Calculated properties

crystal & space group & functional & compression modulus [GPa] \\
\hline
orthorhombic YRu2SiC & Cmcm, No. 63 & r²SCAN & 195 \\
orthorhombic CdSnAsP & I2_12_12_1, No. 24 & r²SCAN+rVV10 & 62 \\